Calculated properties

Within hybrid DFT (HSE06), As3Cu4P5Si (space group P-1, triclinic) is found to have a calculated VBM–CBM gap of 1.66 eV.
F14Li2MoOTi2 (space group I4_1/a, tetragonal) was studied in r²SCAN+rVV10, where its net magnetization equals 0.00 μB per atom.